DFT results

LaRuSbO6 (P312) by sX-LDA -> maximum local spin moment 1.788 Bohr magnetons
Al2NP (P3m1), neutral N vacancy (site 1 of 2), 32-atom cell by r2SCAN+D3(BJ) -> maximum local spin moment 0.053 Bohr magnetons
FeBi2F8(001) surface (C2/m), slab thickness = 8.8 Å by r2SCAN+rVV10 -> maximum local spin moment 3.556 Bohr magnetons
scheelite-type europium(II) molybdate(001) surface, slab thickness = 11.5 Å by r2SCAN -> maximum local spin moment 6.695 Bohr magnetons